Calculated properties

When a sheet of GeSb$_2$Se$_4$ is calculated with hybrid DFT (HSE06) (remark: doubtful), the IP is 5.02 eV.
When a sheet of Pt$_3$S$_2$Te$_2$Se$_2$ (+1% in-plane biaxial strain) is calculated with PBE0@PBE, the IP is 5.92 eV.
We ran optB88-vdW on a sheet of MoSSe (remark: doubtful) and found that its IP is 6.25 eV.
We ran PBE0@PBE on a sheet of Sn$_2$SSe (+0.75% in-plane biaxial strain) and found that its IP is 4.79 eV.